Calculated properties

With GGA-PBEsol, we obtain for the BiMg2(010) surface (Amm2) (3.5 Å thick) a surface energy σ of 0.47 J/m².

Calculations on a 2D slab of Ga2GeTe4 (R3m) (2-layer-thick film) with rev-vdW-DF2 (remark: doubtful) yield an E_vac − E_F of 5.02 eV.

With GW (G₀W₀@PBE), we obtain for ordered Hf0.5Ti0.5O2 (Pc) a calculated E_g of 4.64 eV. When Hf0.5Ti0.5O2 (orthorhombic, Pbcn) is measured, the optical gap is 3.42 eV (film, as deposited, indirect allowed transition, XPS Hf:Ti 0.48:0.52, optical absorption).

Calculations on Al6CuPt2 (I4/mmm) with r²SCAN yield an enthalpy of formation of -0.72 eV/atom.

With revPBE, we obtain for the (001) surface of vanadium dioxide(B) (12.3 Å thick) (remark: doubtful: it includes the strain energy of another functional's geometry) a surface energy σ of 0.31 J/m².

With GGA-PBEsol, we obtain for the ordered Cd0.6Hg0.4Se(100) surface (I-4m2) (8.7 Å thick) a ⟨d_NN⟩ of 2.593 Å, a vertical distance between the film's topmost and bottommost nuclei of 6.981 Å and a separation of the closest pair of atoms of 2.581 Å.

Calculations on a neutral Cd-site vacancy in a sheet of cadmium bromide (36-atom supercell) with GGA-PBEsol yield an ionization energy of 7.34 eV.

With GGA-PBE, we obtain for the FeSTe(010) surface (Pmn21) (14.6 Å thick) (remark: doubtful) a ⟨d_NN⟩ of 2.300 Å, a vertical distance between the film's topmost and bottommost nuclei of 15.71 Å and a separation of the closest pair of atoms of 2.124 Å.